At the DFT-r2SCAN level, WMnMoAl (space group F4̄3m, No. 216) (at the lattice parameters of WMnFeAl) shows a net moment of 0.49 μB/atom.
At the TASK level, Cu3N (space group Pm-3m) shows a calculated band gap of 0.35 eV. Measurements on it find a band gap of 1.75 eV.
At the DFT-PBEsol level, Hf4CN3 (space group Cmmm) shows an electron-phonon coupling constant λ of 0.523 and an electrons' mean free path at 300 K of 7.907 nm.
According to DFT-PBEsol, Cs₂TiF₆ (space group P3̄m1, No. 164) (remark: without LO-TO splitting) has a top optical phonon of 579 cm-1.
According to vdW-DF-cx, Mg₅CdZn₄Sn₂ (space group I4/mmm, No. 139) has a density of states within about 0.4 eV of the Fermi level of 0.344 states/eV per atom.
According to DFT-PBEsol, VMoSi₃Ge (space group Cm, No. 8) (+4.5% biaxial strain parallel to (100)) (remark: without LO-TO splitting) has a top optical phonon of 398 cm-1.
According to DFT-r2SCAN, PdAuSn₂ (space group P3̄m1, No. 164) has a density of 10.54 g/cm³, a mean distance to the nearest neighbour of 2.767 Å, a lattice constant a of 4.183 Å, a lattice constant c of 5.623 Å and a mean distance from the Pd site to its 8 nearest neighbours of 2.767 Å.
According to BEEF-vdW, SbAsO₄ (space group I4₁/a, No. 88) has an energy of formation of -1.21 eV/atom.
At the MACE-MPA-0 (machine-learned potential) level, ordered YSe₀.₅S₀.₅ (space group R3m, No. 160) shows a lowest optical phonon at the zone centre (negative if imaginary) of 115.8 cm⁻¹.
According to r²SCAN+D4, CaCd₂ZnTe₄ (space group R3m, No. 160) has a mean electron mass of 0.14 m_e.
According to DFT-PBEsol, Ge₃SSeTe (space group Cm, No. 8) (remark: without LO-TO splitting) has a top optical phonon of 230 cm-1.
According to DFT (LDA), ordered CaS₀.₂₅Se₀.₇₅ (space group Pmmm, No. 47) has a calculated band gap of 1.91 eV.
According to PET-OMat-S (machine-learned potential), ScCuMnGe₂ (space group I4̄m2, No. 119) has a shear modulus (Hill average) of 35.96 GPa, a Young's modulus (Hill average) of 96.63 GPa, an elastic constant C11 of 126.7 GPa, an elastic constant C12 of 87.08 GPa, an elastic constant C13 of 81.59 GPa and an elastic constant C33 of 184.0 GPa.
According to DFT (LDA), Rb2ZrClI3Br2 (space group Cm) (+3% uniaxial strain along [001]) has a volume of 34.5 Å³/atom.
According to GAM, ScRuCoIn (space group F-43m) has a bulk modulus of 129 GPa.
According to DFT-PBEsol, AuAsTe4 (space group C2/m) (at 6 GPa) has a calculated band gap of 0.00 eV.